Compound; Space group; Case; Method; Result
tetragonal Ta₅Cr₃; P4/mmm; lattice parameters set to Ta₅Mo₃ values; GGA-PBEsol; N(E) within ~0.2 eV of E_F 1.263 states/eV per atom
orthorhombic CaPbSn₂Te₄; Cmmm; -; r²SCAN; relative energy E_rel (reference: P2/m ordering) -10.15 meV atom⁻¹
Hf3Zr2WN6; P3m1; -; SOGGA11; N(E) within ~0.4 eV of E_F 0.357 states/eV per atom
tetragonal Ba₂Ag₄InSn₃; P4̄m2; -; r²SCAN; mean atomic volume 26.8 Å3/atom